Calculated properties

Task: estimate the r²SCAN+rVV10 result for the ligand transfer F* + Al(CH3)3 → CH3* + AlF(CH3)2, which hands CH3 to a top Al atom (originally bonded to 4 F and 2 O) on amorphous AlOF (1.39 nm² cell) (remark: one site of one small amorphous model; the starting site has a lower form).
Answer: ZPE contribution to the adsorption energy of the unreacted adsorbed state 0.01 eV and difference in zero-point vibrational energy between the separated products and the separated reactants 0.04 eV

Task: estimate the r²SCAN+rVV10 result for the reaction O-WF5* + AlEt3 → O-WEtF4* + AlEt2F (ligand swap with a co-reactant; following O-H* + WF6 → O-WF5* + HF; the grafted W is bonded to one O of the surface) on alpha-cristobalite SiO2 (101) surface, single silanol coverage 4.9 /nm² (surface supercell of 1.63 nm²).
Answer: change in the pre-reaction adsorption energy on including ZPE 0.01 eV and zero-point vibrational contribution to the energy of reaction, from isolated reactants to isolated products 0.01 eV

Task: estimate the r²SCAN+rVV10 result for the etch step (*Si)3SiF + H(g) → (*Si)2SiHF + *Si• (H• breaking the Si-Si back bond) on Si(111), with one F on each top Si atom (1.15 nm² cell).
Answer: ZPE contribution to the adsorption energy of the unreacted adsorbed state 0.03 eV

Task: estimate the r²SCAN+rVV10 result for the ligand transfer F* + GeCl4 → Cl* + GeFCl3, which hands Cl to a top Al atom (originally bonded to 6 F) on (01-12) surface of α-AlF3 at its hexacoordinate site (cell area 1.92 nm²).
Answer: ZPE contribution to the adsorption energy of the unreacted adsorbed state 0.03 eV and difference in zero-point vibrational energy between the separated products and the separated reactants -0.01 eV